Simulation summary

formula	theory	remark	result
BL TiNbTe<sub>4</sub>	r2SCAN+rVV10	this method failed a lab check: work of separation	interlayer separation energy 0.367 J/m^2
Pm-3m TlCl(100) on Pm-3m CsCl(110)	r2SCAN+rVV10	-	work of interfacial separation 0.197 J/m^2; smallest cross-interface atomic separation 3.11 angstrom; interface dipole 0.424 eV
CaO<sub>2</sub> (001) on a PbSe (100) substrate	r2SCAN+rVV10	-	work of interfacial separation 0.415 J/m^2; smallest cross-interface atomic separation 2.76 angstrom; interface dipole -0.260 eV
Pt<sub>2</sub>Si<sub>3</sub> (0001) on a Cu (111) substrate, lattice match 2	r2SCAN+rVV10	-	work of interfacial separation 2.92 J/m^2; smallest cross-interface atomic separation 2.24 angstrom; work function difference (film minus the substrate) -0.975 eV